Calculated properties

CaLaAlS4 (P2_1/m, No. 11) | DFT-PBEsol | mean electron mass: 0.54 electron masses
chalcopyrite copper gallium telluride (I-42d, No. 122), +0.5% uniaxial strain along [110] | DFT-PBEsol | mean electron mass: 0.04 electron masses
C6H6IP (P2_1/m, No. 11), -2.4% uniaxial strain along [010], other dimensions held | optB88-vdW | mean electron mass: 1.16 electron masses
beta-tellurium dioxide | rev-vdW-DF2 | mean electron mass: 0.50 electron masses
Cs2InBiBr6 (Fm-3m, No. 225), -2% biaxial strain in the (001) plane | DFT (r2SCAN) | mean electron mass: 0.12 electron masses
sodium bismuth titanate (R3, No. 146), -1.2% biaxial strain in the (0001) plane | DFT (LDA) | mean electron mass: 1.31 electron masses
Y2Zr2S7 (C2/m, No. 12) | optB88-vdW (remark: doubtful) | mean electron mass: 1.54 electron masses
cesium bismuth telluride (C2/m, No. 12) | HSEsol | mean electron mass: 0.23 electron masses
CsRbCa2Bi2 (P4mm, No. 99) | DFT-PBEsol | mean electron mass: 0.16 electron masses
C6H8P2 (P21/c) | TASK | mean electron mass: 0.50 electron masses
Cs2Ag2HfS4 (C222, No. 21) | DFT (r2SCAN) | mean electron mass: 0.38 electron masses
Ca3LuNP2 (Immm, No. 71) | DFT-PBEsol (remark: doubtful: the gap is so narrow that the bands may be inverted) | mean electron mass: 0.20 electron masses